1. Ru(0001) surface covered by a quarter monolayer of oxygen on hcp sites in a (2×2) pattern, HfCl4 adsorbed on a full inhibitor layer of (dimethylamino)trimethylsilane (bound by SiMe3(NMe2) → SiC3H9* + C2H6N*; 1.1 per nm²), less one molecule per cell,, 1.76 nm² supercell: r2SCAN+rVV10 d(Cl_ads–Ru_surf), shortest 2.48 Å, d(Hf_ads–Ru_surf), shortest 2.69 Å, d(Hf_ads–O_surf), shortest 2.02 Å, height of the precursor Hf atom above the topmost heavy atom of the undisturbed layer -1.2 Å, Bader charge of the adsorbate -0.10 e